## fcc Cu Σ9 (221)[1-10] symmetrical tilt grain boundary containing Zn, 1.3 solute atoms per nm²
DFT (PBEsol) results
remark: the same calculation in r2SCAN missed its lab check
strongest-binding-site segregation energy, relative to the most stable site in bulk Cu (negative if bound): -0.06 eV